DFT results

Formula, System, Theory, Remark, Nuclear quadrupole coupling constant C_Q of ⁶⁷Zn [MHz]
"InGaZnO4 (amorphous, low density, 5.53 g/cm³)", "Zn atom (bonded to 4 O; 2.77 Å from the defect) at an O vacancy (charge +2; the missing O was bonded to 2 In and 1 Zn; nearest metals Zn at 2.8 Å, In at 2.9 Å, Zn at 3.2 Å, In at 3.3 Å and Ga at 3.6 Å)", HSE06 on r2SCAN geometries, such values missed their lab check; a learned potential made the glass, 30.0